Si-terminated hexagonal MoSi2(10-11) surface with one Si atom 2.7 Å below it replaced by I / rev-vdW-DF2 (remark: metastable, as a structure with a displaced host atom lies over 1 eV lower) / signed vertical distance of I above the clean slab's top atoms -2.51 Å / I offset from the lattice site 0.22 Å / minimum I–Mo interatomic distance 2.59 Å / minimum I–Si interatomic distance 2.83 Å / Bader effective charge of I -0.31 e / maximum host-atom displacement Δr_max 0.68 Å
entrance-channel complex of the gas-phase SiH3F + BH3 → SiH4 + BH2F exchange reaction, singlet spin state / ωB97X-D3(BJ) / molar entropy at 298 K and 1 bar referenced to the isolated reactants -131.7 J/(mol K) / internuclear distance R(Si–B) of the additional bond between the two reactant fragments 2.13 Å / MBO of the extra Si–B bond between the two reactants 0.40 / internuclear distance R(H–B) of the additional bond between the two reactant fragments 1.24 Å / MBO of the extra H–B bond between the two reactants 0.59 / Hirshfeld charge of the first reactant fragment 0.13 e
hydroxyl-covered α-Al2O3(1-102) with terminal OH at 4.1/nm² and bridge-bonded OH at 4.1/nm², band of the Al-O stretch of OH bonded to Al (5 modes per cell), cell covering 1.2 square nanometres / DFT-PBEsol / ⟨d⟩ of the stretching bonds 1.811 Å
the reactant complex of the gas-phase protolysis NbF5 + CH3CH2OH → Nb(CH3CH2O)F4 + HF, singlet / ωB97X-D3(BJ) / Nb–F separation for the bond that undergoes scission in the reaction 1.88 Å / Mayer bond order of the Nb–F bond broken in the reaction 0.88 / H–O separation for the bond that undergoes scission in the reaction 0.97 Å / Mayer bond order of the H–O bond broken in the reaction 0.94 / Nb–O distance (bond formed in the reaction) 2.25 Å / Nb–O Mayer BO (bond made in the reaction) 0.30
insertion RuOF4(g) + SiF2(g) → RuO(SiF3)F3(g) / transition-state theory with Eckart tunneling on ωB97M-V//ωB97X-D3(BJ) (ωB97X-V for some structures) (remark: this method missed its lab check on rates; overstated, as the saddle lies below the reactants; may be far slower at low pressure) / log10 of the reaction efficiency k/k_coll at 100 °C in the high-pressure limit -5.0 / log10 of the reaction efficiency k/k_coll at 200 °C in the high-pressure limit -5.0 / log10 of the reaction efficiency k/k_coll at 300 °C in the high-pressure limit -4.9 / log10 of the reaction efficiency k/k_coll at 400 °C in the high-pressure limit -4.9
amorphous Ga-Zn oxide (Ga:Zn = 2:1), Ga atom (bonded to 4 O; 3.12 Å from the defect) at an O vacancy holding one H (charge +1; as H on metal; the missing O was bonded to 2 Ga and 1 Zn; nearest metals Ga at 1.6 Å, Zn at 2.4 Å, Ga at 2.4 Å, Ga at 3.1 Å and Ga at 3.1 Å) / DFT-r2SCAN (remark: such values missed their lab check; a learned potential made the glass; the sign means little, as η is near 1) / ⁷¹Ga quadrupole coupling constant (C_Q) -11.8 MHz / quadrupolar asymmetry 0.95
substitutional S on the C site near the SiO2/4H-SiC(11-20) interface, depth 2.2 Å in 4H-SiC, interface 1 / HISS (remark: one site in one model; the same calculation in HSE06 missed its lab check) / thermodynamic transition level ε(+1/0) relative to the 4H-SiC valence band maximum 1.84 eV
amorphous oxide with a metal composition of In:Ga:Zn = 1:3:6, Zn atom (neighbours O at 1.90, 1.96, 2.03 and 2.06 Å; nearest metal Ga at 2.75 Å; 2.36 Å from the defect) at interstitial H (charge +1; as a hydroxyl; nearest metals Zn at 2.4 Å, Zn at 2.4 Å, Zn at 2.6 Å, Ga at 2.8 Å and Zn at 2.8 Å) / r2SCAN ΔSCF (remark: not checked against measurements; a learned potential made the glass; includes a lasting rearrangement of the glass; without the cell's charged background, about 0.2 eV higher per unit of positive charge) / Zn 2p core-level binding energy shift relative to the Zn average in the defect-free film 0.26 eV
wurtzite GaN, iron at the gallium position adjacent to scandium at the gallium position, charge +1, spin 2, about C1 symmetry, nucleus: Ga with 4 N at 1.93 to 2.01 Å, 3.15 Å from the atom with the most spin / DFT-HSE06 (remark: the isotropic part lacks core polarization) / ⁶⁹Ga isotropic hyperfine coupling 22.3 MHz / b(⁶⁹Ga) (axial hf term, A∥ = a + 2b) 0.12 MHz
WSi2 (space group I4/mmm, #139), interstitial chlorine diffusion, fastest diffusion direction, in the (001) plane, p(HCl) = p(H2) = 1 bar, assuming a dilute solution and no compound formation / PBEsol + harmonic transition-state theory on rescaled r2SCAN geometries and vibrations (remark: not checked against measurements) / common logarithm of the permeability coefficient in atoms per metre per second at 100 °C -128.7 / common logarithm of the permeability coefficient in atoms per metre per second at 400 °C -63.7 / common logarithm of the permeability coefficient in atoms per metre per second at 800 °C -33.5
HfSiO4 (space group I41/amd), Al on Si's site next to Si on Hf's site, charge -1 / DFT-r2SCAN (remark: such values missed their lab check) / O 1s EB(defective) − EB(pristine) in the initial-state picture for an atom 0.2 Å from the defect centre -0.34 eV / oxygen 1s initial-state chemical shift in binding energy, referenced to the perfect lattice and averaged over the 2 atoms in the lower-valued of 2 distinct sets lying 2.6 Å from the centre of the defect 0.27 eV / initial-state ΔEB(O 1s) w.r.t. perfect crystal (one atom at r = 2.6 Å from defect center, higher-valued of 2 site types at this r) 0.58 eV / oxygen 1s initial-state chemical shift in binding energy, referenced to the perfect lattice and averaged over the 2 atoms in the lower-valued of 2 distinct sets lying 2.7 Å from the centre of the defect -1.17 eV / initial-state ΔEB(O 1s) w.r.t. perfect crystal (one atom at r = 2.7 Å from defect center, higher-valued of 2 site types at this r) -0.84 eV / O 1s binding-energy shift from the defect-free crystal in the initial-state approximation (average of 2 atoms 3.0 Å from the defect center) -1.06 eV
Ir atom inserted into amorphous ZrO2, net charge 0, mean of per-cell minimum-energy sites / PBEsol on r2SCAN geometries (remark: not checked against measurements; a learned potential made the glass) / dissolution energy relative to bulk Ir 3.44 eV / solution energy (atomic Ir reference) -4.93 eV
Ni (space group Fm-3m, #225), interstitial boron diffusion, FM, p(B2H6) = p(H2) = 1 bar, dilute limit assumed, compound formation neglected / r2SCAN + harmonic transition-state theory on rescaled RPBE geometries and vibrations (remark: the same calculation in RPBE missed its lab check on diffusivities; this functional tends to overestimate metals' moments; beyond the dilute limit, so only a formal value) / common logarithm of the permeability coefficient in atoms per metre per second at 100 °C 1.5 / common logarithm of the permeability coefficient in atoms per metre per second at 400 °C 13.5 / common logarithm of the permeability coefficient in atoms per metre per second at 800 °C 19.2
(0001) surface of β-Si3N4 with 6.0 F/nm² and 6.0 NH/nm², Al atom (bonded to 2 C and Cl, and to F of the surface) of intact adsorbed AlMe2Cl, at a coverage of 0.67/nm² / r2SCAN on r2SCAN+rVV10 geometries / net Bader charge of the aluminum atom in the ground state 2.32 e / q_Bader(Al) with the core hole (hole charge included) 2.44 e / Bader electrons gained by the adsorbate upon core-hole creation (overestimates the charge transfer) 0.09
Cu (space group Fm-3m), Zr-F pair (Zr on Cu's site and F on Cu's site), 108-site supercell / RPBE on rescaled r2SCAN geometries (remark: the same calculation in r2SCAN missed its lab check on indium's pairs in Cu and Ag; the interaction reaches far, so further shells and periodic images may matter) / binding energy of the lowest-energy configuration found (positive = attractive) 0.935 eV
amorphous In-Ga-Zn oxide (In:Ga:Zn = 1:2:1), O atom (bonded to 1 In, 1 Ga and 1 Zn; 3.37 Å from the defect) at interstitial H (charge -1; as a hydroxyl; nearest metals Ga at 2.3 Å, Ga at 2.3 Å, Zn at 2.8 Å, Zn at 3.0 Å and In at 3.0 Å) / DFT-r2SCAN (remark: such values missed their lab check; a learned potential made the glass; metals trap two of the electrons, and in HSE06 such forms are almost never as stable as charge +1; includes a lasting rearrangement of the glass) / ¹⁷O C_Q 5.58 MHz / quadrupolar asymmetry 0.47
bilayer of GaSe-type GaInS2 (S-In-Ga-S from the bottom) on HfSe2 in AbC BaaB stacking, stacking written from the bottom layer up, anion sites capitalized, lattice mismatch fully accommodated by strain / HSE06 on r2SCAN+rVV10 geometries (remark: not checked against measurements) / VB edge position at Γ relative to E_vac on the upper side -5.687 eV / contribution of layer 1 from the bottom to the valence band maximum 100 % / contribution of layer 2 from the bottom to the valence band maximum 0.00 % / conduction band minimum at M relative to the top vacuum level -4.494 eV / CBM weight on layer 1 from the bottom 99 % / CBM weight on layer 2 from the bottom 1 %
W on Ga's site with added F near the interface of amorphous HfO2 on amorphous InGaZnO4, 1.4 Å into the amorphous InGaZnO4 from interface 1 / DFT-r2SCAN (remark: one site in one model; includes a wider rearrangement of the stack; not checked against measurements) / energy of reaction for passivation, atoms referenced to F2 molecules, Fermi energy at midgap of a-InGaZnO4 (negative = exothermic) -1.73 eV / DFT reaction energy of HF passivation with 1/2 H2 by-product, EF at mid-gap in amorphous InGaZnO4 (negative values exothermic) 1.09 eV
an As vacancy near the interface of pseudomorphic Al0.25Ga0.75As on GaAs(001), 0.7 Å into the GaAs from interface 1, at a site bonded to 4 Ga / DFT-HSE06 (remark: one site in one model; a metastable level; this method missed its lab check) / thermodynamic charge transition level ε(+1/0) referenced to the Al0.25Ga0.75As valence band maximum 0.89 eV / depth of the (+1/0) level below the Al0.25Ga0.75As conduction band minimum 0.69 eV / thermodynamic charge transition level ε(0/-1) referenced to the GaAs valence band maximum 0.59 eV / depth of the (0/-1) level below the GaAs conduction band minimum 0.66 eV / thermodynamic charge transition level ε(0/-1) referenced to the Al0.25Ga0.75As valence band maximum 0.73 eV / depth of the (0/-1) level below the Al0.25Ga0.75As conduction band minimum 0.84 eV
the reaction Ir(acac)(CO)2* + O* → Ir(CO)2* + CH3C(O)2CHC(CH3)O* on Ir(111) precovered with 5.0 O per nm², 1.61 nm² cell, acac: acetylacetonate / optB88-vdW//rev-vdW-DF2 (remark: the same calculation in rev-vdW-DF2 missed its lab check on clean surfaces' barriers; the barrier may be too high, as the path starts above the reactants' lowest state; only an estimate, as no saddle converged) / E_act vs. separately adsorbed reactants 1.89 eV
amorphous indium zinc oxide with an atomic In:Zn ratio of 1:1, Zn atom (bonded to 4 O; 3.14 Å from the defect) at interstitial H (charge -1; as H on metal; nearest metals Zn at 1.7 Å, Zn at 1.8 Å, Zn at 2.8 Å, Zn at 3.1 Å and In at 3.5 Å) / DFT-r2SCAN (remark: such values missed their lab check; a learned potential made the glass; usually not the lowest form at this charge) / ⁶⁷Zn C_Q 12.4 MHz / quadrupolar asymmetry 0.16
single Sr atom on S-deficient freestanding monolayer 1T-HfS2, one S atom removed from the top surface, at the saddle point for penetration through the sheet / r2SCAN+rVV10 (remark: the path didn't fully converge) / energy required to deform the sheet 4.20 eV
IrO2 (space group P42/mnm, #136), interstitial argon diffusion, highest TS for 3D diffusion, Ar coordination: 3 Ir + 6 O, off-lattice host Ir / DFT-r2SCAN / shortest Ar-Ir interatomic distance 2.18 Å / shortest Ar-O interatomic distance 2.20 Å / Ar offset from the closest perfect-lattice Ir position (a vacancy) 1.15 Å / jump length λ of the argon atom 1.71 Å
clean Ge(100)-p(2×2) with buckled dimers, band of the antisymmetric deformation of CH3 bonded to N (mixed with the umbrella of CH3 bonded to N; 16 modes per cell) at the reacting site after the step Hf(NMe2)4 → Hf(NMe2)3* + NMe2*, cell covering 1.3 square nanometres / r2SCAN+rVV10 (remark: not checked against measurements; the product may have lower forms) / IR intensity per cell from the dynamic dipole normal to the surface 22 km/mol
hexagonal MoTe2 (2H, P63/mmc) with 12.5% V occupancy of the Mo site (1.6×10²¹ V atoms/cm³), layered bulk crystal, periodic neutral dopants, pristine r2SCAN+rVV10 cell, no SOC / LAK on r2SCAN+rVV10 geometries (remark: not checked against measurements; its carriers are neither clearly free nor bound) / unfolded valence-band group velocity relative to the undoped host at the one-hole-per-dopant Fermi level 0.95 / Bloch spectral weight retained by the unfolded valence band at the level corresponding to one hole per dopant 71 % / atom-projected V fraction of the valence band at EF for a hole density equal to the dopant density 20 % / pristine-crystal projected weight of the VB on the substituted atom at the level one hole per dopant would reach 10 %
GaP (F-43m) with Te replacing 3.12% of the P atoms (7.7×10²⁰ cm⁻³), neutral dopants in a periodic supercell, undoped r2SCAN lattice parameters, without SOC / HSE06 on r2SCAN geometries (remark: this method missed its lab check; the sampled k-points may miss some valleys) / optical effective mass of the undoped host with the same number of electrons added in a jellium background 0.418 m₀ / Drude plasma frequency of the pristine host with the same electron concentration and a uniform compensating background 1.60 eV
AlH3(N(CH3)3) adsorbed on Al-terminated RuAl(100) precovered with 1.9 chd per nm², 1.61 nm² cell, chd: 1,3-cyclohexadiene / r2SCAN+rVV10//rev-vdW-DF2 (remark: the same calculation in rev-vdW-DF2 missed its lab check on clean surfaces; the clean surface's cell may differ in width) / ΔE_ads relative to the clean surface (positive = weaker adsorption) -0.19 eV
gas-phase reaction GaHF2 + H2 → GaH2F + HF / PW6B95-D3(BJ)//ωB97X-D3(BJ) / ΔHr(T = 298 K) 78.1 kJ mol⁻¹
4H-SiC (space group P63mc, #186), aluminum at the silicon position adjacent to a hydrogen interstitial, 4H structure, charge state 0, at the silicon site coordinated by 4 carbon atoms at 1.88 to 1.89 Å / DFT-r2SCAN (remark: such values missed their lab check) / C 1s binding-energy shift from the defect-free crystal in the initial-state approximation (average of 2 atoms 3.2 Å from the defect center) 0.08 eV / C 1s EB(defective) − EB(pristine) in the initial-state picture for an atom 3.5 Å from the defect centre 0.23 eV / Si 2p binding-energy shift from the defect-free crystal in the initial-state approximation (average of 2 atoms 3.5 Å from the defect center) -0.04 eV / C 1s EB(defective) − EB(pristine) in the initial-state picture for an atom 4.5 Å from the defect centre 0.12 eV / Si 2p EB(defective) − EB(pristine) in the initial-state picture for an atom 5.4 Å from the defect centre 0.12 eV
the gas-phase dissociative ionization e⁻ + Cu(nacnac)(C2H4) → Cu(C2H4) + nacnac⁺ (rearranged) + 2 e⁻, nacnac: N,N'-dimethyl-2,4-pentanediiminato / B2GP-PLYP-D3(BJ)//ωB97X-D3(BJ) (remark: not checked against measurements) / thermochemical threshold at 0 K 9.36 eV
amorphous indium gallium oxide with an atomic In:Ga ratio of 1:1, O atom (neighbours Ga at 1.88 Å (which has 4 O), Ga at 1.98 Å (5 O), In at 2.20 Å (5 O), In at 2.61 Å (5 O); 2.25 Å from the defect) at an O vacancy (charge 0; the missing O was bonded to 3 In and 1 Ga; nearest metals In at 1.7 Å, In at 2.0 Å, In at 2.4 Å, Ga at 2.4 Å and Ga at 3.4 Å) / DFT-r2SCAN (remark: such values missed their lab check; a learned potential made the glass) / ¹⁷O C_Q 3.99 MHz / quadrupolar asymmetry 0.52
amorphous oxide with a metal composition of In:Ga:Zn = 3:2:1, O atom (bonded to 1 In and 2 Ga; 2.93 Å from the defect) at interstitial H (charge +1; as a hydroxyl; nearest metals Ga at 2.3 Å, Zn at 2.5 Å, Ga at 2.7 Å, In at 2.7 Å and Ga at 3.0 Å) / DFT-r2SCAN (remark: not checked against measurements; a learned potential made the glass; without the cell's charged background, about 0.2 eV higher per unit of positive charge; with the core hole its sign may differ) / initial-state O 1s core-level shift (CLS) from the mean O binding energy in the defect-free film 0.35 eV / O 1s BE shift (initial state only, same atom, defective minus pristine) 0.05 eV